DFT results

crystal  space group  system  theory  result
CuPt12Co3  No. 123  -  r2SCAN + SOC  Cu orbital moment for magnetization along the c axis -0.011 μ_B; orbital moment μL of Cu for spins parallel to the a axis -0.005 μ_B
BaNH11B2  No. 62  n-type carriers  r2SCAN + SOC  maximum PF/τ at 600 K 19 ×10¹⁰ W/(m K² s); maximum PF/τ at 900 K 20 ×10¹⁰ W/(m K² s)
Pt3FeNb  No. 15  -  r2SCAN + SOC  magnetocrystalline anisotropy constant 0.35 MJ/m³; magnetic anisotropy energy (MAE) 0.16 meV per magnetic atom; magnetic anisotropy field HK 1.8 T; κ (magnetic hardness) 1.35; BH_max limit 48 kJ/m³
Pt4MgY  No. 216  -  DFT (r2SCAN)  principal EFG component Vzz at the Pt site -24.6 ×10²¹ V/m²; asymmetry parameter η of the Pt EFG tensor 0.00